ZrTiGeSi$_3$(100) surface (C2), 8.7 Å thick layer / PET-MAD-S 1.6 (machine-learned potential) / γ$_{surf}$ 1.47 J/m²
Ta2NbCN2 (Amm2), (010) surface, 13.8 Å film / PET-MAD-S 1.6 (machine-learned potential) / γ$_{surf}$ 3.15 J/m²
MgPbO$_2$(100) surface (P4/nmm), 8.0 Å thick layer / LAK (remark: doubtful: it includes the strain energy of another functional's geometry) / γ$_{surf}$ 0.85 J/m²
Zn6As3BrCl2 (P31m), (10-10) surface, 18.5 Å film / PET-MAD-S 1.6 (machine-learned potential) / γ$_{surf}$ 0.17 J/m²
GaAl$_2$As$_2$Sb(010) surface (Cm), 8.4 Å thick layer / DFT (PBE) / γ$_{surf}$ 0.57 J/m²
Cu2Al3 (P-3m1), (10-10) surface, 3.6 Å film / MACE-MPA-0 (machine-learned potential) / γ$_{surf}$ 1.35 J/m²
chalcopyrite CuGaSe$_2$(110) surface, 8.1 Å thick layer / PBE+D3 / γ$_{surf}$ 0.59 J/m²
tetragonal MoO$_2$(001) surface, 4.8 Å thick layer / DFT (PBEsol) / γ$_{surf}$ 1.61 J/m²
Ni$_3$Al$_4$(001) surface (C2/m), 4.6 Å thick layer / EAM (force field) / γ$_{surf}$ 1.42 J/m²
ordered In$_{0.5}$Al$_{0.5}$N(11$\bar{2}$0) surface (P3m1), 8.3 Å thick layer / PET-OMAD-S (machine-learned potential) / γ$_{surf}$ 1.45 J/m²
PbRuO$_4$(100) surface (P$\bar{4}$2$_1$m), 7.1 Å thick layer / DFT-LDA (remark: doubtful: it includes the strain energy of another functional's geometry) / γ$_{surf}$ 0.74 J/m²
Mg2NiZnSn2 (R3m), (11-20) surface, 6.5 Å film / DFT (PBEsol) / γ$_{surf}$ 0.99 J/m²
orthorhombic PdSe$_2$(100) surface (Pbca), 6.3 Å thick layer / DFT (PBEsol) (remark: doubtful: it includes the strain energy of another functional's geometry) / γ$_{surf}$ 0.50 J/m²
MoNbAs$_2$(10$\bar{1}$0) surface (P$\bar{3}$m1), 8.6 Å thick layer / PET-MAD-S 1.6 (machine-learned potential) / γ$_{surf}$ 1.45 J/m²
Rb2NiTe2 (Immm), (010) surface, 12.3 Å film / rev-vdW-DF2 (remark: doubtful: it includes the strain energy of another functional's geometry) / γ$_{surf}$ 0.46 J/m²
CuPt-ordered GaAlAs2 (R3m), (11-20) surface, 10.1 Å film / PBE+D3 (remark: doubtful: it includes the strain energy of another functional's geometry) / γ$_{surf}$ 0.84 J/m²
rutile HfO2 (P42/mnm), (001) surface, 4.8 Å film / PET-OMat-S (machine-learned potential) / γ$_{surf}$ 2.25 J/m²
NiAl$_5$(100) surface (C2/m), 20.0 Å thick layer / DFT (PBEsol) / γ$_{surf}$ 0.88 J/m²
AlB2-type TiB$_2$(11$\bar{2}$0) surface, 6.0 Å thick layer / DFT-LDA (remark: doubtful: it includes the strain energy of another functional's geometry) / γ$_{surf}$ 4.73 J/m²
NbW$_2$Mo$_2$(010) surface (Fmm2), 4.5 Å thick layer / AM05 (remark: doubtful: it includes the strain energy of another functional's geometry) / γ$_{surf}$ 3.24 J/m²
FeCo$_5$(001) surface (P2/m), 18.1 Å thick layer / EAM (force field) / γ$_{surf}$ 1.96 J/m²
ZrTiNbN$_3$(010) surface (Imm2), 4.4 Å thick layer / DFT (PBE) / γ$_{surf}$ 1.25 J/m²
Si$_2$CGe(11$\bar{2}$0) surface (P3m1), 5.2 Å thick layer / DFT (PBE) / γ$_{surf}$ 0.55 J/m²
PtPdGeSi(100) surface (Pmn2$_1$), 5.4 Å thick layer / SCAN (remark: doubtful: it includes the strain energy of another functional's geometry) / γ$_{surf}$ 1.46 J/m²
GaAl$_2$As$_3$(100) surface (I$\bar{4}$m2), 4.1 Å thick layer / revPBE (remark: doubtful: it includes the strain energy of another functional's geometry) / γ$_{surf}$ 0.49 J/m²
AgAuSSe(11$\bar{2}$0) surface (R3m), 8.0 Å thick layer / DFT-LDA / γ$_{surf}$ 0.28 J/m²
MnCo(11$\bar{2}$0) surface (P$\bar{6}$m2), 4.9 Å thick layer / r2SCAN meta-GGA (remark: doubtful) / γ$_{surf}$ 3.61 J/m²
Hg2SeTe (Pmc21), (110) surface, 7.7 Å film / DFT (PBEsol) / γ$_{surf}$ 0.13 J/m²
CsI$_3$(010) surface (Pnma), 10.2 Å thick layer / optB88-vdW / γ$_{surf}$ 0.17 J/m²
KMgAs (P4/nmm), (100) surface, 9.2 Å film / DFT (PBE) / γ$_{surf}$ 0.49 J/m²
Cu3Au-type Ni$_3$Mn(111) surface, 6.1 Å thick layer / DFT (PBE) (remark: doubtful: it includes the strain energy of another functional's geometry) / γ$_{surf}$ 2.03 J/m²
OsRhAl2 (Fm-3m), (110) surface, 12.7 Å film / PET-OMat-S (machine-learned potential) / γ$_{surf}$ 2.18 J/m²